Computed values

Task: estimate the B3LYP-D4/C-PCM with no outer waters result for [CeCl2(H2O)6]²⁺(aq) (square antiprismatic, singlet).
Answer: internuclear distance of the Ce–Cl bond 2.606 Å, shortest Ce–OH2 bond length 2.462 Å and max. cerium–water bond length r(Ce–O$_w$) 2.496 Å